When the (101̄0) surface of Pt₂Al₃ (P3̄m1) (3.6 Å thin film) is calculated with GGA-PBEsol, the DOS near E_F (about ±0.2 eV) is 0.542 states/eV per atom. When a freestanding sheet of 2H-niobium diselenide (P6₃/mmc) (3-layer-thick film) is calculated with r²SCAN+D3(BJ), the DOS near E_F (about ±0.2 eV) is 0.894 states/eV per atom.